Relaxed structures from a DFT study of Ge on Al's site at the threading edge (a-type) dislocation in AlN (P63mc)

They can include metastable forms and reference structures, such as a clean host or a free molecule. Learned potentials proposed many of the starting structures, and made any amorphous part.

The defect in the perfect supercell (Al335GeN336, net moment 1 μB), relaxed in r2SCAN:
672
Lattice="17.088 -18.8346 0 20.1949 18.8346 0 0 0 9.9566" pbc="T T T"
Ge 17.089 -17.211 0.038
N 15.533 -14.347 1.894
N 18.643 -14.347 1.894
N 21.755 -14.349 1.887
N 10.871 -11.659 1.886
N 13.979 -11.661 1.889
N 17.088 -11.663 1.895
N 20.197 -11.661 1.889
N 23.305 -11.659 1.886
N 9.32 -8.968 1.884
N 12.428 -8.971 1.886
N 15.535 -8.972 1.889
N 18.641 -8.972 1.889
N 21.748 -8.971 1.887
N 24.856 -8.969 1.885
N 7.768 -6.278 1.883
N 10.876 -6.28 1.884
N 13.982 -6.281 1.886
N 17.088 -6.281 1.887
N 20.194 -6.281 1.886
N 23.301 -6.279 1.885
N 26.408 -6.278 1.884
N 29.515 -6.277 1.882
N 6.217 -3.587 1.881
N 9.324 -3.588 1.883
N 12.43 -3.589 1.884
N 15.536 -3.59 1.885
N 18.641 -3.589 1.885
N 21.747 -3.589 1.885
N 24.853 -3.588 1.884
N 27.959 -3.587 1.882
N 31.066 -3.587 1.881
N 1.56 -0.883 1.881
N 4.668 -0.896 1.877
N 7.773 -0.896 1.882
N 10.879 -0.897 1.883
N 13.984 -0.898 1.884
N 17.089 -0.898 1.884
N 20.194 -0.897 1.884
N 23.299 -0.897 1.884
N 26.404 -0.896 1.883
N 29.51 -0.896 1.881
N 32.615 -0.895 1.877
N 35.722 -0.883 1.881
N 3.114 1.796 1.881
N 6.227 1.797 1.883
N 9.329 1.795 1.883
N 12.433 1.794 1.883
N 15.537 1.794 1.884
N 18.641 1.794 1.883
N 21.746 1.795 1.883
N 24.85 1.795 1.883
N 27.954 1.796 1.883
N 31.056 1.798 1.883
N 34.168 1.796 1.881
N 7.774 4.487 1.884
N 10.879 4.486 1.884
N 13.984 4.486 1.883
N 17.089 4.486 1.883
N 20.194 4.486 1.883
N 23.299 4.487 1.883
N 26.403 4.487 1.883
N 29.509 4.487 1.884
N 32.616 4.486 1.887
N 9.324 7.177 1.884
N 12.43 7.177 1.883
N 15.536 7.177 1.882
N 18.641 7.178 1.882
N 21.747 7.178 1.882
N 24.852 7.178 1.883
N 27.959 7.177 1.884
N 10.875 9.867 1.883
N 13.982 9.867 1.882
N 17.088 9.869 1.881
N 20.194 9.869 1.881
N 23.3 9.869 1.881
N 26.407 9.867 1.883
N 15.534 12.558 1.881
N 18.641 12.561 1.879
N 21.748 12.561 1.879
N 24.856 12.558 1.881
N 17.086 15.249 1.878
N 23.304 15.248 1.878
N 20.195 15.256 1.874
N 17.088 -16.998 2.041
Al 13.976 -15.243 2.477
Al 17.088 -15.204 2.524
Al 20.2 -15.243 2.477
Al 12.423 -12.555 2.477
Al 15.53 -12.553 2.483
Al 18.646 -12.554 2.483
Al 21.753 -12.555 2.477
Al 10.872 -9.865 2.475
Al 13.98 -9.867 2.477
Al 17.088 -9.868 2.48
Al 20.196 -9.867 2.478
Al 23.303 -9.865 2.475
Al 26.41 -9.865 2.474
Al 9.321 -7.175 2.473
Al 12.428 -7.176 2.475
Al 15.535 -7.178 2.476
Al 18.642 -7.178 2.476
Al 21.748 -7.177 2.475
Al 24.855 -7.175 2.474
Al 27.962 -7.174 2.472
Al 4.662 -4.483 2.469
Al 7.769 -4.484 2.471
Al 10.876 -4.486 2.473
Al 13.983 -4.487 2.474
Al 17.088 -4.487 2.475
Al 20.194 -4.486 2.474
Al 23.3 -4.485 2.474
Al 26.407 -4.484 2.473
Al 29.513 -4.484 2.471
Al 3.113 -1.792 2.464
Al 6.219 -1.794 2.47
Al 9.325 -1.795 2.472
Al 12.431 -1.795 2.473
Al 15.536 -1.795 2.474
Al 18.641 -1.795 2.474
Al 21.746 -1.795 2.473
Al 24.852 -1.794 2.473
Al 27.957 -1.794 2.471
Al 31.063 -1.793 2.47
Al 34.169 -1.792 2.464
Al 1.572 0.898 2.505
Al 4.674 0.896 2.467
Al 7.777 0.897 2.473
Al 10.881 0.896 2.473
Al 13.985 0.896 2.473
Al 17.089 0.896 2.473
Al 20.194 0.897 2.473
Al 23.298 0.897 2.473
Al 26.402 0.897 2.473
Al 29.506 0.897 2.473
Al 32.609 0.897 2.467
Al 35.71 0.899 2.505
Al 6.222 3.589 2.474
Al 9.327 3.588 2.473
Al 12.432 3.588 2.473
Al 15.537 3.588 2.473
Al 18.641 3.588 2.472
Al 21.746 3.589 2.472
Al 24.851 3.589 2.472
Al 27.956 3.589 2.473
Al 31.061 3.59 2.474
Al 7.772 6.28 2.474
Al 10.878 6.28 2.473
Al 13.983 6.28 2.472
Al 17.089 6.28 2.472
Al 20.194 6.28 2.472
Al 23.299 6.28 2.472
Al 26.405 6.28 2.473
Al 29.511 6.28 2.474
Al 12.429 8.97 2.472
Al 15.535 8.971 2.471
Al 18.641 8.972 2.471
Al 21.747 8.972 2.471
Al 24.853 8.971 2.471
Al 27.96 8.971 2.473
Al 13.981 11.661 2.471
Al 17.088 11.663 2.469
Al 20.195 11.664 2.469
Al 23.301 11.663 2.47
Al 26.408 11.661 2.471
Al 15.533 14.352 2.469
Al 18.642 14.356 2.466
Al 21.748 14.356 2.466
Al 20.195 17.052 2.459
N 13.978 -15.238 4.373
N 17.088 -15.223 4.414
N 20.198 -15.239 4.373
N 12.425 -12.554 4.377
N 15.532 -12.556 4.384
N 18.644 -12.556 4.384
N 21.751 -12.554 4.377
N 10.873 -9.865 4.375
N 13.981 -9.867 4.378
N 17.088 -9.869 4.38
N 20.196 -9.867 4.378
N 23.303 -9.865 4.375
N 26.41 -9.865 4.373
N 9.321 -7.175 4.373
N 12.428 -7.177 4.375
N 15.535 -7.178 4.376
N 18.641 -7.178 4.376
N 21.748 -7.177 4.375
N 24.855 -7.175 4.373
N 27.961 -7.174 4.372
N 4.663 -4.484 4.369
N 7.77 -4.484 4.371
N 10.877 -4.486 4.373
N 13.983 -4.487 4.374
N 17.088 -4.487 4.375
N 20.194 -4.487 4.374
N 23.3 -4.486 4.373
N 26.406 -4.485 4.372
N 29.513 -4.484 4.371
N 3.115 -1.795 4.363
N 6.219 -1.794 4.37
N 9.326 -1.795 4.372
N 12.431 -1.795 4.373
N 15.536 -1.796 4.373
N 18.641 -1.796 4.373
N 21.746 -1.795 4.373
N 24.852 -1.794 4.373
N 27.957 -1.794 4.371
N 31.063 -1.793 4.37
N 34.168 -1.795 4.363
N 1.57 0.896 4.393
N 4.674 0.897 4.364
N 7.777 0.897 4.371
N 10.88 0.896 4.372
N 13.985 0.896 4.373
N 17.089 0.896 4.373
N 20.194 0.896 4.373
N 23.298 0.896 4.372
N 26.402 0.897 4.372
N 29.506 0.897 4.371
N 32.609 0.897 4.364
N 35.713 0.896 4.393
N 6.22 3.59 4.374
N 9.326 3.588 4.373
N 12.431 3.588 4.372
N 15.536 3.588 4.372
N 18.641 3.588 4.372
N 21.746 3.588 4.372
N 24.851 3.588 4.372
N 27.957 3.589 4.373
N 31.063 3.59 4.373
N 7.77 6.28 4.374
N 10.877 6.279 4.373
N 13.983 6.279 4.372
N 17.089 6.28 4.372
N 20.194 6.28 4.371
N 23.3 6.28 4.372
N 26.406 6.28 4.372
N 29.512 6.28 4.374
N 12.428 8.97 4.372
N 15.535 8.971 4.371
N 18.641 8.971 4.37
N 21.747 8.971 4.371
N 24.854 8.971 4.371
N 27.961 8.97 4.373
N 13.98 11.661 4.371
N 17.088 11.662 4.369
N 20.195 11.663 4.369
N 23.302 11.662 4.37
N 26.409 11.661 4.371
N 15.531 14.351 4.369
N 18.64 14.354 4.366
N 21.749 14.354 4.366
N 20.195 17.043 4.358
Al 17.088 -17.038 4.947
Al 15.528 -14.346 4.985
Al 18.648 -14.346 4.985
Al 21.755 -14.348 4.965
Al 10.87 -11.658 4.965
Al 13.978 -11.659 4.97
Al 17.088 -11.662 4.972
Al 20.198 -11.66 4.97
Al 23.306 -11.658 4.965
Al 9.319 -8.968 4.963
Al 12.427 -8.97 4.965
Al 15.535 -8.971 4.967
Al 18.642 -8.971 4.967
Al 21.749 -8.97 4.965
Al 24.857 -8.968 4.963
Al 7.768 -6.278 4.961
Al 10.875 -6.279 4.963
Al 13.982 -6.28 4.964
Al 17.088 -6.281 4.965
Al 20.194 -6.28 4.965
Al 23.301 -6.279 4.963
Al 26.408 -6.278 4.962
Al 29.515 -6.277 4.96
Al 6.216 -3.587 4.959
Al 9.323 -3.588 4.961
Al 12.43 -3.589 4.963
Al 15.536 -3.589 4.963
Al 18.641 -3.589 4.963
Al 21.747 -3.589 4.963
Al 24.853 -3.588 4.962
Al 27.959 -3.587 4.961
Al 31.066 -3.587 4.959
Al 1.559 -0.907 4.952
Al 4.665 -0.896 4.958
Al 7.773 -0.897 4.96
Al 10.878 -0.898 4.962
Al 13.984 -0.898 4.962
Al 17.089 -0.898 4.963
Al 20.194 -0.897 4.962
Al 23.299 -0.897 4.962
Al 26.404 -0.897 4.961
Al 29.51 -0.896 4.96
Al 32.617 -0.896 4.958
Al 35.724 -0.907 4.952
Al 3.128 1.801 4.953
Al 6.224 1.794 4.96
Al 9.328 1.794 4.962
Al 12.432 1.794 4.962
Al 15.537 1.794 4.962
Al 18.641 1.794 4.962
Al 21.746 1.795 4.962
Al 24.85 1.795 4.962
Al 27.954 1.795 4.961
Al 31.058 1.795 4.96
Al 34.155 1.801 4.953
Al 7.773 4.486 4.963
Al 10.879 4.486 4.962
Al 13.984 4.486 4.962
Al 17.089 4.486 4.961
Al 20.194 4.486 4.961
Al 23.299 4.486 4.961
Al 26.404 4.486 4.962
Al 29.509 4.486 4.963
Al 32.616 4.487 4.965
Al 9.324 7.176 4.963
Al 12.43 7.177 4.962
Al 15.536 7.177 4.961
Al 18.641 7.178 4.96
Al 21.747 7.178 4.96
Al 24.852 7.177 4.961
Al 27.959 7.177 4.962
Al 10.875 9.867 4.962
Al 13.982 9.867 4.961
Al 17.088 9.869 4.96
Al 20.194 9.869 4.959
Al 23.301 9.869 4.96
Al 26.407 9.867 4.961
Al 15.534 12.558 4.959
Al 18.641 12.56 4.957
Al 21.748 12.56 4.958
Al 24.856 12.558 4.959
Al 17.085 15.248 4.957
Al 20.195 15.249 4.953
Al 23.305 15.248 4.957
N 1.558 -0.911 6.842
N 35.725 -0.91 6.843
N 3.137 1.807 6.837
N 34.146 1.807 6.837
N 17.088 -17.061 6.851
N 15.535 -14.362 6.887
N 18.641 -14.362 6.887
N 21.757 -14.347 6.864
N 10.871 -11.658 6.864
N 13.983 -11.665 6.871
N 17.088 -11.668 6.872
N 20.193 -11.666 6.871
N 23.305 -11.659 6.864
N 9.32 -8.969 6.863
N 12.429 -8.972 6.865
N 15.536 -8.974 6.867
N 18.641 -8.974 6.867
N 21.747 -8.972 6.866
N 24.856 -8.969 6.863
N 7.768 -6.278 6.861
N 10.876 -6.28 6.863
N 13.983 -6.281 6.864
N 17.088 -6.282 6.865
N 20.194 -6.281 6.865
N 23.3 -6.28 6.863
N 26.408 -6.278 6.862
N 29.515 -6.278 6.86
N 6.217 -3.588 6.859
N 9.324 -3.589 6.861
N 12.43 -3.589 6.863
N 15.536 -3.59 6.863
N 18.641 -3.59 6.863
N 21.747 -3.589 6.863
N 24.853 -3.588 6.862
N 27.959 -3.587 6.861
N 31.066 -3.587 6.859
N 4.665 -0.896 6.859
N 7.773 -0.897 6.86
N 10.879 -0.897 6.862
N 13.984 -0.898 6.862
N 17.089 -0.898 6.862
N 20.194 -0.898 6.862
N 23.299 -0.897 6.862
N 26.404 -0.897 6.861
N 29.51 -0.896 6.86
N 32.618 -0.895 6.859
N 6.228 1.796 6.859
N 9.33 1.795 6.861
N 12.433 1.794 6.861
N 15.537 1.794 6.862
N 18.641 1.794 6.862
N 21.746 1.795 6.862
N 24.85 1.795 6.861
N 27.953 1.796 6.861
N 31.055 1.796 6.859
N 7.775 4.487 6.862
N 10.879 4.486 6.862
N 13.984 4.486 6.861
N 17.089 4.486 6.861
N 20.194 4.486 6.861
N 23.299 4.487 6.861
N 26.403 4.487 6.861
N 29.508 4.487 6.862
N 32.614 4.488 6.864
N 9.324 7.176 6.862
N 12.43 7.177 6.861
N 15.536 7.177 6.861
N 18.641 7.177 6.86
N 21.747 7.178 6.86
N 24.853 7.177 6.861
N 27.959 7.177 6.862
N 10.875 9.867 6.862
N 13.981 9.867 6.86
N 17.088 9.868 6.86
N 20.194 9.869 6.859
N 23.301 9.868 6.86
N 26.408 9.867 6.861
N 15.533 12.557 6.859
N 18.641 12.559 6.857
N 21.748 12.559 6.857
N 24.856 12.557 6.859
N 17.084 15.248 6.857
N 20.195 15.247 6.853
N 23.305 15.247 6.857
Al 4.662 -4.484 7.448
Al 7.769 -4.484 7.45
Al 29.513 -4.484 7.449
Al 6.219 -1.794 7.448
Al 27.957 -1.794 7.45
Al 31.064 -1.793 7.448
Al 1.587 0.892 7.388
Al 4.675 0.898 7.449
Al 7.778 0.897 7.449
Al 29.505 0.897 7.449
Al 32.608 0.898 7.448
Al 35.697 0.892 7.388
Al 17.089 6.28 7.45
Al 20.194 6.28 7.45
Al 15.535 8.971 7.449
Al 18.641 8.972 7.449
Al 21.747 8.972 7.449
Al 24.854 8.971 7.45
Al 13.981 11.661 7.449
Al 17.088 11.662 7.448
Al 20.195 11.663 7.447
Al 23.301 11.662 7.448
Al 26.409 11.661 7.45
Al 15.532 14.351 7.448
Al 18.64 14.353 7.445
Al 21.749 14.353 7.445
Al 20.195 17.042 7.438
Al 17.088 -15.282 7.454
Al 13.968 -15.249 7.455
Al 20.208 -15.249 7.455
Al 12.423 -12.556 7.455
Al 15.535 -12.566 7.463
Al 18.641 -12.566 7.464
Al 21.753 -12.556 7.455
Al 10.873 -9.865 7.453
Al 13.982 -9.87 7.456
Al 17.088 -9.872 7.458
Al 20.194 -9.87 7.456
Al 23.303 -9.866 7.454
Al 26.41 -9.865 7.452
Al 9.321 -7.175 7.451
Al 12.429 -7.177 7.453
Al 15.535 -7.179 7.455
Al 18.641 -7.179 7.455
Al 21.747 -7.177 7.454
Al 24.855 -7.175 7.452
Al 27.962 -7.174 7.451
Al 10.877 -4.486 7.451
Al 13.983 -4.487 7.453
Al 17.088 -4.487 7.453
Al 20.194 -4.487 7.453
Al 23.3 -4.486 7.452
Al 26.407 -4.485 7.451
Al 3.11 -1.794 7.451
Al 9.325 -1.795 7.45
Al 12.431 -1.795 7.451
Al 15.536 -1.795 7.452
Al 18.641 -1.795 7.452
Al 21.746 -1.795 7.452
Al 24.852 -1.794 7.451
Al 34.173 -1.793 7.451
Al 10.881 0.896 7.451
Al 13.985 0.896 7.451
Al 17.089 0.896 7.451
Al 20.193 0.896 7.451
Al 23.298 0.897 7.451
Al 26.402 0.897 7.45
Al 6.223 3.588 7.451
Al 9.327 3.588 7.451
Al 12.432 3.588 7.451
Al 15.537 3.588 7.451
Al 18.641 3.588 7.451
Al 21.746 3.589 7.451
Al 24.851 3.589 7.451
Al 27.955 3.589 7.451
Al 31.06 3.589 7.451
Al 7.771 6.28 7.452
Al 10.878 6.279 7.451
Al 13.983 6.28 7.45
Al 23.299 6.28 7.45
Al 26.405 6.28 7.451
Al 29.511 6.28 7.452
Al 12.429 8.97 7.45
Al 27.96 8.97 7.451
N 4.663 -4.485 9.348
N 7.771 -4.485 9.35
N 29.512 -4.485 9.349
N 6.222 -1.796 9.348
N 27.956 -1.795 9.35
N 31.061 -1.795 9.347
N 1.705 0.88 9.257
N 4.705 0.897 9.349
N 7.787 0.896 9.349
N 29.496 0.897 9.349
N 32.578 0.897 9.348
N 35.579 0.881 9.258
N 17.089 6.28 9.35
N 20.194 6.28 9.35
N 15.535 8.971 9.349
N 18.641 8.971 9.349
N 21.747 8.971 9.349
N 24.854 8.971 9.35
N 13.98 11.661 9.349
N 17.088 11.662 9.348
N 20.195 11.662 9.347
N 23.301 11.662 9.348
N 26.409 11.66 9.35
N 15.531 14.35 9.348
N 18.641 14.354 9.345
N 21.748 14.354 9.345
N 20.195 17.049 9.335
N 17.088 -15.333 9.381
N 13.963 -15.244 9.356
N 20.213 -15.244 9.356
N 12.424 -12.554 9.355
N 15.54 -12.58 9.363
N 18.636 -12.581 9.363
N 21.752 -12.555 9.355
N 10.873 -9.865 9.353
N 13.984 -9.874 9.356
N 17.088 -9.877 9.358
N 20.192 -9.874 9.356
N 23.303 -9.865 9.353
N 26.41 -9.864 9.351
N 9.322 -7.175 9.351
N 12.43 -7.179 9.353
N 15.536 -7.181 9.355
N 18.641 -7.181 9.355
N 21.747 -7.179 9.354
N 24.854 -7.175 9.352
N 27.961 -7.175 9.35
N 10.877 -4.487 9.351
N 13.983 -4.488 9.352
N 17.089 -4.488 9.353
N 20.194 -4.488 9.353
N 23.299 -4.487 9.352
N 26.406 -4.485 9.351
N 3.112 -1.797 9.351
N 9.327 -1.796 9.35
N 12.432 -1.796 9.351
N 15.537 -1.796 9.352
N 18.641 -1.796 9.352
N 21.746 -1.796 9.351
N 24.851 -1.795 9.351
N 34.171 -1.796 9.351
N 10.884 0.896 9.35
N 13.986 0.896 9.351
N 17.089 0.896 9.351
N 20.193 0.896 9.351
N 23.297 0.896 9.351
N 26.399 0.897 9.35
N 6.225 3.59 9.351
N 9.328 3.589 9.351
N 12.432 3.588 9.351
N 15.537 3.588 9.351
N 18.641 3.588 9.35
N 21.746 3.588 9.35
N 24.85 3.589 9.351
N 27.954 3.589 9.351
N 31.057 3.591 9.351
N 7.771 6.281 9.352
N 10.877 6.28 9.351
N 13.983 6.279 9.35
N 23.299 6.28 9.35
N 26.405 6.28 9.351
N 29.512 6.281 9.352
N 12.428 8.97 9.35
N 27.961 8.971 9.351
Al 21.763 -14.345 9.944
Al 10.87 -11.657 9.943
Al 13.983 -11.669 9.946
Al 20.193 -11.669 9.946
Al 23.306 -11.658 9.943
Al 9.32 -8.968 9.941
Al 12.429 -8.973 9.943
Al 15.536 -8.975 9.945
Al 18.641 -8.975 9.945
Al 21.747 -8.973 9.943
Al 24.856 -8.968 9.942
Al 7.768 -6.278 9.939
Al 10.876 -6.28 9.941
Al 13.983 -6.282 9.943
Al 17.088 -6.282 9.943
Al 20.194 -6.281 9.943
Al 23.3 -6.28 9.941
Al 26.408 -6.278 9.94
Al 29.515 -6.278 9.939
Al 6.217 -3.588 9.937
Al 9.324 -3.589 9.939
Al 12.43 -3.59 9.941
Al 15.536 -3.59 9.942
Al 18.641 -3.59 9.942
Al 21.747 -3.589 9.941
Al 24.853 -3.588 9.94
Al 27.959 -3.588 9.939
Al 31.066 -3.588 9.937
Al 1.553 -0.884 9.933
Al 4.669 -0.898 9.934
Al 7.775 -0.898 9.938
Al 10.879 -0.898 9.94
Al 13.984 -0.898 9.941
Al 17.089 -0.898 9.941
Al 20.194 -0.898 9.941
Al 23.299 -0.897 9.94
Al 26.403 -0.897 9.939
Al 29.508 -0.897 9.938
Al 32.614 -0.897 9.934
Al 35.73 -0.883 9.933
Al 3.169 1.802 9.936
Al 6.243 1.796 9.94
Al 9.334 1.794 9.94
Al 12.434 1.794 9.94
Al 15.537 1.794 9.94
Al 18.641 1.794 9.94
Al 21.745 1.794 9.94
Al 24.848 1.795 9.94
Al 27.949 1.795 9.94
Al 31.04 1.797 9.94
Al 34.114 1.802 9.935
Al 7.777 4.487 9.941
Al 10.88 4.486 9.94
Al 13.984 4.486 9.94
Al 17.089 4.486 9.94
Al 20.194 4.486 9.939
Al 23.298 4.487 9.94
Al 26.402 4.487 9.94
Al 29.506 4.488 9.941
Al 32.608 4.49 9.944
Al 9.325 7.177 9.941
Al 12.43 7.177 9.94
Al 15.536 7.177 9.939
Al 18.641 7.178 9.939
Al 21.747 7.178 9.939
Al 24.852 7.178 9.939
Al 27.958 7.178 9.941
Al 10.875 9.867 9.94
Al 13.982 9.867 9.939
Al 17.088 9.869 9.938
Al 20.194 9.869 9.937
Al 23.3 9.869 9.938
Al 26.407 9.867 9.939
Al 15.534 12.558 9.937
Al 18.641 12.56 9.936
Al 21.748 12.56 9.936
Al 24.856 12.558 9.938
Al 17.086 15.248 9.935
Al 23.304 15.248 9.935
Al 20.195 15.255 9.929
Al 15.527 -14.378 9.955
Al 18.649 -14.379 9.955
Al 17.088 -11.672 9.952
